First-principles data

MoTaN₂ (#58) by PET-MAD-S 1.6 (machine-learned potential) → lowest optical phonon at the zone centre (negative if imaginary) -185.6 cm⁻¹
ordered In₀.₂₅Ga₀.₂₅Al₀.₅N (#82), +1.2% uniaxial deformation along [100] by LDA → lowest optical phonon at the zone centre (negative if imaginary) 179.5 cm⁻¹, mean electronic relative permittivity 5.526, long-wavelength refractive index (mean over directions) 2.351
RhIrO₄ (#65) by MACE-MPA-0 (machine-learned potential) → lowest optical phonon at the zone centre (negative if imaginary) 114.9 cm⁻¹
Ti₃Ni₃Al₂ (#6) by PET-OMat-S (machine-learned potential) → lowest optical phonon at the zone centre (negative if imaginary) 69.01 cm⁻¹
O3-NaScO₂ (#166), +1.5% (0001) biaxial strain by PBEsol → lowest optical phonon at the zone centre (negative if imaginary) 160.9 cm⁻¹, mean electronic relative permittivity 3.882, long-wavelength refractive index (mean over directions) 1.970, birefringence (extraordinary less ordinary index) -0.295
AgBS₂ (#122) by PBE → lowest optical phonon at the zone centre (negative if imaginary) 42.18 cm⁻¹
AlGa₂PAs₂ (#44) by GFN1-xTB (tight binding) → lowest optical phonon at the zone centre (negative if imaginary) 63.60 cm⁻¹
Cd₂SbI (#123) by PET-MAD-S 1.6 (machine-learned potential) → lowest optical phonon at the zone centre (negative if imaginary) 14.70 cm⁻¹
MgZr₂O₅ (#63) by SevenNet-0+D3(BJ) (machine-learned potential) → lowest optical phonon at the zone centre (negative if imaginary) 81.98 cm⁻¹
B3 ZnO, +3% biaxial strain parallel to (111), zero out-of-plane strain by PET-OMat-S (machine-learned potential) → lowest optical phonon at the zone centre (negative if imaginary) 313.7 cm⁻¹
ordered PbHf₀.₅Ti₀.₅O₃ (#160) by PBEsol → lowest optical phonon at the zone centre (negative if imaginary) -67.46 cm⁻¹, mean electronic relative permittivity 6.901, long-wavelength refractive index (mean over directions) 2.627, birefringence (extraordinary less ordinary index) -0.072
Rb2SnO2 (P212121) by PET-OMat-S+D3(BJ) (machine-learned potential) → lowest optical phonon at the zone centre (negative if imaginary) 38.15 cm⁻¹
Co₄NiSi₁₀ (#71) by MACE-MPA-0 (machine-learned potential) → lowest optical phonon at the zone centre (negative if imaginary) 93.57 cm⁻¹
ordered WSe₀.₅Te₁.₅, 2D sheet, +3% in-plane uniaxial strain perpendicular to the shortest lattice vector, other dimensions fixed by PET-OMat-S (machine-learned potential) → lowest optical phonon at the zone centre (negative if imaginary) 69.45 cm⁻¹
MgNiTi₂O₆ (#146) by SevenNet-l3i5+D3(BJ) (machine-learned potential) → lowest optical phonon at the zone centre (negative if imaginary) 190.1 cm⁻¹
MoSiC2 (P-4m2) by PET-OMat-S (machine-learned potential) → lowest optical phonon at the zone centre (negative if imaginary) 213.5 cm⁻¹
NiAs-type SnCu (P63/mmc), -4.5% uniaxial strain along [0001] by LDA → lowest optical phonon at the zone centre (negative if imaginary) 132.7 cm⁻¹
L10 FePd (#123) by PBE → lowest optical phonon at the zone centre (negative if imaginary) 166.2 cm⁻¹
Pb2HfSnO6 (Pmm2) by MACE-MPA-0 (machine-learned potential) → lowest optical phonon at the zone centre (negative if imaginary) -57.68 cm⁻¹
TiVGa₅ (#26) by PET-OMAD-S (machine-learned potential) → lowest optical phonon at the zone centre (negative if imaginary) 73.69 cm⁻¹
Sn₂CGe (#156) by PET-OMat-S (machine-learned potential) → lowest optical phonon at the zone centre (negative if imaginary) 54.19 cm⁻¹
YScN₂ (#123) by PBE → lowest optical phonon at the zone centre (negative if imaginary) -131.0 cm⁻¹
BaAl₂ZrO₆ (#123) by rigid-ion Morse (force field) → lowest optical phonon at the zone centre (negative if imaginary) -144.4 cm⁻¹
ordered Mg₀.₂₅Zn₀.₇₅O (#8), -1.2% (100) biaxial strain by MACE-MPA-0 (machine-learned potential) → lowest optical phonon at the zone centre (negative if imaginary) 99.55 cm⁻¹
K2TaNbO6 (P4/mmm), +4.5% uniaxial strain along [100] by r2SCAN+SOC → lowest optical phonon at the zone centre (negative if imaginary) -364.7 cm⁻¹
ScAlSiO (#166) by SevenNet-l3i5 (machine-learned potential) → lowest optical phonon at the zone centre (negative if imaginary) -119.5 cm⁻¹
RhBi (#194), lattice fixed to that of PtBi by CHGNet 0.3.0 (machine-learned potential) → lowest optical phonon at the zone centre (negative if imaginary) -33.37 cm⁻¹
SrCa₂F₆ (#164), -3.6% biaxial strain parallel to (0001), zero out-of-plane strain by PBEsol → lowest optical phonon at the zone centre (negative if imaginary) 100.1 cm⁻¹, mean electronic relative permittivity 2.369
ordered Si₁.₅Ge₁.₅N₄ (#5) by PET-MAD-S 1.6 (machine-learned potential) → lowest optical phonon at the zone centre (negative if imaginary) 183.5 cm⁻¹
TaIrCoNi (#47) by SevenNet-l3i5 (machine-learned potential) → lowest optical phonon at the zone centre (negative if imaginary) 84.63 cm⁻¹
MgGeO₂ (#129) by vdW-DF-cx → lowest optical phonon at the zone centre (negative if imaginary) -163.8 cm⁻¹
MnFePt₆ (#123) by PET-OMat-S (machine-learned potential) → lowest optical phonon at the zone centre (negative if imaginary) 75.71 cm⁻¹